Simulation summary

At the GFN1-xTB (tight binding) level, trigonal B₃AlN₂P₂ in P3m1 shows an atomic volume of 10.5 Å^3/atom. At the PW91 level, rhombohedral ordered W₀.₅Mo₀.₅Zn₆ in R3̄m shows an atomic volume of 16.1 Å^3/atom. According to DFT (PBEsol), ScGaO3 in C2/m (-3% uniaxial strain along [100]) has an atomic volume of 11.6 Å^3/atom. At the SevenNet-l3i5 (machine-learned potential) level, monoclinic InAl₂N₃ in Cc (-0.75% equibiaxial strain in (001)) shows an atomic volume of 12.1 Å^3/atom.